{"compound": "AgCr3O8", "space_group": "C2/m", "method": "r2SCAN+U", "net magnetization [μ_B/atom]": 0.00}
{"compound": "YV4Fe8", "space_group": "I4/mmm", "method": "r2SCAN", "net magnetization [μ_B/atom]": 0.85}
{"compound": "Co8Mo", "space_group": "I4/mmm", "method": "r2SCAN", "net magnetization [μ_B/atom]": 1.46}
{"compound": "CaCs2O12Pu3", "space_group": "P-1", "method": "r2SCAN+U", "net magnetization [μ_B/atom]": 0.11}
{"compound": "Mn4N3Zn", "space_group": "P63/mmc", "method": "r2SCAN", "net magnetization [μ_B/atom]": 0.00}
{"compound": "Ba3FeO9Sb2", "space_group": "C2/m", "method": "r2SCAN+U", "net magnetization [μ_B/atom]": 0.00}
{"compound": "Na4Sc3Te8U", "space_group": "R-3m", "method": "r2SCAN+rVV10", "net magnetization [μ_B/atom]": 0.00}
{"compound": "AsBaCrO6", "space_group": "P312", "method": "r2SCAN+U", "net magnetization [μ_B/atom]": 0.00}